Simulation summary

PBE+U gives rhombohedral MgPbO3 (magnesium lead oxide) [R3c] an electron effective mass of 0.28 electron masses.
LDA gives orthorhombic Cu3NbSe2S2 [Cmm2] (-0.5% biaxial strain in the (001) plane) (remark: doubtful) an electron effective mass of 1.11 electron masses.
PBE gives orthorhombic PbMgSSe [Pmm2] an electron effective mass of 0.46 electron masses.
PBE gives MgZn4Se5 [R3m] (on the lattice of CdZn4Se5) an electron effective mass of 0.10 electron masses.
PBE predicts that LiNbO3-type ZnGeO3 [R3c] has an electron effective mass of 0.20 electron masses.
r²SCAN+rVV10 gives orthorhombic Al3B5N8 [Amm2] (at 4 GPa) an electron effective mass of 0.57 electron masses.
PBE gives monoclinic LuTaO4 (lutetium tantalum oxide) [P2/c] (+1.5% uniaxial strain along [100], other dimensions held) (remark: doubtful) an electron effective mass of 1.63 electron masses.
PBE predicts that cubic CaTiO3 (calcium titanium oxide) [Pm-3m] (on the lattice of CaZrO3) (remark: doubtful) has an electron effective mass of 0.68 electron masses.
PBE predicts that CsCl-type RbBr [Pm-3m] (+0.75% uniaxial strain along [110]) has an electron effective mass of 0.33 electron masses.
PBE+D3(BJ) predicts that MnReS4 [P-1] (-2.25% uniaxial strain along [001], other dimensions held) (remark: doubtful) has an electron effective mass of 3.42 electron masses.
PBE predicts that rhombohedral Mg2TiGeO6 [R3] (at 15 GPa) has an electron effective mass of 1.53 electron masses.
AM05 gives trigonal In3ScAl2N6 (indium scandium aluminum nitride) [P31m] an electron effective mass of 0.19 electron masses.
PBE predicts that rhombohedral LiAsF6 [R-3] has an electron effective mass of 1.23 electron masses.
LDA predicts that hexagonal BP [P-6m2] (+2% biaxial strain in the (0001) plane, other dimensions held) has an electron effective mass of 0.31 electron masses. In experiments on unstrained BP (zincblende, F-43m), the electron mass is 0.67 m_e (300 K).
PBE gives trigonal HfSiC2 [P3m1] (remark: doubtful) an electron effective mass of 0.64 electron masses.
r2SCAN gives tetragonal KScAg4O4 (potassium scandium silver oxide) [I-4m2] an electron effective mass of 0.39 electron masses.
PBE+rVV10L+U predicts that tetragonal Pb2HfTiO6 (lead hafnium titanium oxide) [P4/mmm] has an electron effective mass of 0.28 electron masses.
PBE gives Lu3CuS3Te2 [P-62m] (-3% biaxial strain in the (10-10) plane) an electron effective mass of 0.53 electron masses.
r2SCAN gives trigonal PbSi5C6 [P3m1] an electron effective mass of 0.42 electron masses.
revTPSS predicts that tetragonal NaBiZr2O6 (sodium bismuth zirconium oxide) [P4mm] has an electron effective mass of 0.97 electron masses.
PBEsol gives sinoite (Si2N2O) an electron effective mass of 0.46 electron masses.
SCAN gives Mg2CdZn2O5 [R3m] an electron effective mass of 0.26 electron masses.
r2SCAN predicts that monoclinic HfZrSe4 (hafnium zirconium selenide) [P21/m] (-1% uniaxial strain along [100]) has an electron effective mass of 0.39 electron masses.
rSCAN predicts that perovskite KZnF3 [Pm-3m] (-2.25% uniaxial strain along [001], other dimensions held) has an electron effective mass of 0.46 electron masses.
AM05 predicts that rhombohedral ScAlO3 (scandium aluminum oxide) [R32] (on the lattice of GaAlO3) (remark: doubtful) has an electron effective mass of 5.96 electron masses.
PBEsol predicts that tetragonal LaAgTi2O6 (lanthanum silver titanium oxide) [P4/mmm] (+1.2% biaxial strain in the (001) plane) has an electron effective mass of 0.62 electron masses.
PW91 predicts that TiSiO4 [F-43m] has an electron effective mass of 3.77 electron masses.
r²SCAN+rVV10 gives ZnSnO2 [P4mm] an electron effective mass of 0.49 electron masses.
PBE+D3(BJ) gives rhombohedral ScSbSe2Te [R3m] (+2.25% uniaxial strain along [1-100]) (remark: doubtful) an electron effective mass of 0.58 electron masses.
PBE+D3(BJ) gives monoclinic Mg2GeSiO6 [Cc] (+3% shear strain between [100] and [010]) an electron effective mass of 0.43 electron masses.
LDA gives orthorhombic perovskite SrZrO3 [Pnma] an electron effective mass of 0.66 electron masses.
r2SCAN predicts that Hf2ZrTiO8 [P2] has an electron effective mass of 0.99 electron masses.